First-principles data

We ran r2SCAN-D4//ωB97X-D3(BJ) on the gas-phase dissociative ionization e⁻ + SiBr → Si + Br⁺ + 2 e⁻ (remark: not checked against measurements) and found that its thermochemical onset at 0 K is 15.65 eV.
When Cl atom elimination from GeCl3(OH) upon gas-phase electron capture to leave the GeCl2(OH)⁻ anion is calculated with r2SCAN-D4//ωB97X-D3(BJ) (remark: not checked against measurements), the thermochemical onset at 0 K is 0.40 eV.
We ran ωB97M-V//ωB97X-D3(BJ) on the gas-phase dissociative electron attachment e⁻ + SnMe3(CH2tBu) → SnMe3⁻ + CH2tBu (remark: not checked against measurements) and found that its thermochemical onset at 0 K is 1.35 eV.
When the gas-phase dissociative electron attachment e⁻ + SiH3(OMe) → SiH3 + OCH3⁻ is calculated with CCSD(T)//ωB97X-D3(BJ) (remark: not checked against measurements), the thermochemical onset at 0 K is 3.19 eV.
We ran ωB97M-V//ωB97X-D3(BJ) on the loss of H⁻ from ScH2(NH2) on gas-phase electron attachment to leave neutral ScH(NH2) (remark: not checked against measurements) and found that its thermochemical onset at 0 K is 2.40 eV.
We ran B2GP-PLYP-D3(BJ)//ωB97X-D3(BJ) on the gas-phase ion-pair formation e⁻ + GaCl2(Me-amd) → GaCl(Me-amd)⁺ + Cl⁻ + e⁻ (Me-amd: N,N'-dimethylacetamidinato) (remark: not checked against measurements) and found that its thermochemical onset at 0 K is 7.00 eV.
When O atom elimination from ReOCl2 upon gas-phase electron capture to leave the ReCl2⁻ anion is calculated with r2SCAN-D4//ωB97X-D3(BJ) (remark: not checked against measurements), the thermochemical onset at 0 K is 4.84 eV.
We ran r2SCAN-D4//ωB97X-D3(BJ) on the gas-phase dissociative ionization e⁻ + AlMe2F → AlMe2⁺ + F + 2 e⁻ (remark: not checked against measurements) and found that its thermochemical onset at 0 K is 13.05 eV.